Simulation summary

With HSE06, we obtain for Ni<sub>2</sub>Gd<sub>2</sub>Si<sub>5</sub>Ge [Amm2] a calculated bandgap energy of 0.0 eV.
With HSEsol, we obtain for CaCuO2 [P4/mmm] a calculated bandgap energy of 0.0 eV. In the lab, it shows a band gap of 1.5 eV.